Calculated properties

When tetragonal ordered Sr<sub>0.5</sub>Ca<sub>0.5</sub>B<sub>6</sub> in P4/mmm is calculated with r2SCAN, the volume is 10 Å³ per atom.
When monoclinic Co<sub>5</sub>IrTe<sub>12</sub> in C2/m is calculated with r2SCAN+rVV10, the volume is 23 Å³ per atom.